Simulation summary

non-crystalline SiO2 with 4.1 surface OH per nm², reaction O-H* + O-HfBr3* → (O)2HfBr2* + HBr (later ligand exchange; following O-H* + HfBr4 → O-HfBr3* + HBr; the grafted Hf is bonded to one O and one OH of the surface), 1.45 nm² simulation cell
functional: RPBE//r2SCAN+rVV10
remark: r2SCAN+rVV10 missed its lab check on barriers; one patch of a glass that a learned potential made
activation energy E_a: 0.81 eV
reverse activation barrier measured from the adsorbed final state: 0.28 eV
overall barrier height, largest energy difference between any state and a later, higher one, counting desorption: 0.81 eV

clean W(110), reaction C4H10O3P* + H2O → BuPO3H2 + OH* at a full inhibitor layer of butylphosphonic acid (bound by BuPO3H2 → PC4H10O3* + ½ H2; 5.4 per nm²), 1.48 nm² periodic slab model
functional: r2SCAN+rVV10
remark: this method missed its lab check on layers' densities and losses
E_TS − E_IS, with the adsorbed state as initial state (IS): 1.10 eV
energy of the transition state with respect to the separated reactants: 0.76 eV
reaction energy between isolated reactants and isolated products, surface annealed: 1.61 eV

Si(100)-(2×1):H with one H per dimer atom, reaction PH2(tBu) → PH2* + tBu* (opening one of the surface's Si-Si bonds; PH2(tBu) = (tert-butyl)phosphine), 1.18 nm² periodic slab model
functional: optB88-vdW//r2SCAN+rVV10
remark: r2SCAN+rVV10 missed its lab check on barriers
E_TS − E_IS, with the adsorbed state as initial state (IS): 2.07 eV
energy of the transition state with respect to the separated reactants: 1.62 eV

non-crystalline Al2O3 with 7.2 surface OH groups per square nanometer, reaction O-H* + SiMe2(nBu)(NMe2) → O-SiMe2(nBu)* + HNMe2 (SiMe2(nBu)(NMe2) = butyl(dimethylamino)dimethylsilane), 2.22 nm² periodic slab model
functional: rev-vdW-DF2//r2SCAN+rVV10
remark: r2SCAN+rVV10 missed its lab check on barriers; a lower path may exist; one patch of a glass that a learned potential made; the slab has a lower form
E_TS − E_IS, with the adsorbed state as initial state (IS): 0.94 eV
energy of the transition state with respect to the separated reactants: -0.31 eV

amorphous Si3N4 surface bearing 4.3 fluorine atoms and 4.3 NH groups per square nanometer, etch step (*N)3SiF + HF(g) + H2O(g) → (*N)2SiF2 + *NH + H2O(g) (HF breaking the Si-N back bond, with H2O as the proton's relay), at the silicon atom that originally has one 1.58 Å Si-F bond and 1.73, 1.77 and 1.80 Å Si-N bonds, losing the 1.77 Å bond, 1.16 nm² per cell
functional: RPBE//r2SCAN+rVV10
remark: r2SCAN+rVV10 missed its lab check on barriers; its edge-sharing tetrahedra may be unusually reactive; one patch of a glass that a learned potential made; one site of one small amorphous model; the surface is metastable, as it has a lower form
E(TS) − E(adsorbed reactants): 1.38 eV
energy of the transition state with respect to the infinitely separated reactants: 0.76 eV
E(TS) − E(adsorbed products): 1.06 eV

clean (100) surface of TiN, reaction Mo(PhEt)2 → Mo(PhEt)* + PhEt* (Mo(PhEt)2 = bis(ethylbenzene)molybdenum) at a full inhibitor layer of bis(dimethylamino)dimethylsilane (bound by SiMe2(NMe2)2 → SiC4H12N* + C2H6N*; 1.1 per nm²), 1.78 nm² periodic slab model
functional: optB88-vdW//r2SCAN+rVV10
remark: not checked against measurements; from a constrained structure, not a true saddle
E_TS − E_IS, with the adsorbed state as initial state (IS): 4.59 eV

bare bixbyite In2O3(111), reaction SiMe3(NMe2) → SiMe3* + NMe2* (dissociative adsorption), 1.78 nm² simulation cell
functional: r2SCAN+rVV10
remark: this method missed its lab check on barriers
surface reaction barrier from the adsorbed reactant, E_act: 0.66 eV
E_TS − E(separated reactants): -0.77 eV
backward reaction barrier: 1.37 eV
overall reaction barrier, maximum energy rise from any state to a subsequent state: 0.66 eV

(001)-(2×1) surface of Si with a Ge surface layer one atom thick, clean away from the reaction site, reaction SiH3* → SiH2* + H* (decomposition of an adsorbed fragment; the group's H moves to a surface Ge atom that is three or more bonds from its site, and its Si atom bonds to a surface Ge atom that is two bonds from its site) at the two atoms of one dimer (Ge-SiH3 and Ge-H), 2.36 nm² simulation cell
functional: r2SCAN+rVV10
remark: this method missed its lab check on barriers; a state with two lone dangling bonds may have a lower, spin-polarized form
activation energy E_a: 1.47 eV
backward reaction barrier: 1.40 eV